La3Rh4Ge2 [C2/m] was studied in DFT (r2SCAN), where its absorption cross section per particle volume (C_abs/V) for a small sphere immersed in water, 400 to 700 nm equals 14 μm²/μm³ and its absorption cross section per particle volume (C_abs/V) for a small sphere immersed in water, 700 to 1350 nm equals 4.4 μm²/μm³.
Within DFT (r2SCAN), SnIn3Cu8 [P3m1, #156] is found to have an absorption cross section per particle volume (C_abs/V) for a small sphere immersed in water, 400 to 700 nm of 12 μm²/μm³ and an absorption cross section per particle volume (C_abs/V) for a small sphere immersed in water, 700 to 1350 nm of 2.2 μm²/μm³.
TaTi4C4 [I4/m, #87] was studied in DFT (r2SCAN), where its absorption cross section per particle volume (C_abs/V) for a small sphere immersed in water, 400 to 700 nm equals 15 μm²/μm³ and its absorption cross section per particle volume (C_abs/V) for a small sphere immersed in water, 700 to 1350 nm equals 4.6 μm²/μm³.
Within DFT (r2SCAN), Sr2Ag4Zn3Al [P-4m2] is found to have an absorption cross section per particle volume (C_abs/V) for a small sphere immersed in water, 400 to 700 nm of 23 μm²/μm³ and an absorption cross section per particle volume (C_abs/V) for a small sphere immersed in water, 700 to 1350 nm of 3.0 μm²/μm³.
Within DFT (r2SCAN), Mn3CP [Cmcm, #63] is found to have an absorption cross section per particle volume (C_abs/V) for a small sphere immersed in water, 400 to 700 nm of 14 μm²/μm³ and an absorption cross section per particle volume (C_abs/V) for a small sphere immersed in water, 700 to 1350 nm of 4.0 μm²/μm³.
Within DFT (r2SCAN), Tb4Rh7Sb6 [Im-3m] is found to have an absorption cross section per particle volume (C_abs/V) for a small sphere immersed in water, 400 to 700 nm of 16 μm²/μm³ and an absorption cross section per particle volume (C_abs/V) for a small sphere immersed in water, 700 to 1350 nm of 4.9 μm²/μm³.
HfFeSr2O6 [Fm-3m, #225] was studied in r2SCAN+U, where its absorption cross section per particle volume (C_abs/V) for a small sphere immersed in water, 400 to 700 nm equals 4.3 μm²/μm³ and its absorption cross section per particle volume (C_abs/V) for a small sphere immersed in water, 700 to 1350 nm equals 26 μm²/μm³.
Within DFT (r2SCAN), MoTa2B2 [P4/mbm, #127] is found to have an absorption cross section per particle volume (C_abs/V) for a small sphere immersed in water, 400 to 700 nm of 10 μm²/μm³ and an absorption cross section per particle volume (C_abs/V) for a small sphere immersed in water, 700 to 1350 nm of 3.8 μm²/μm³.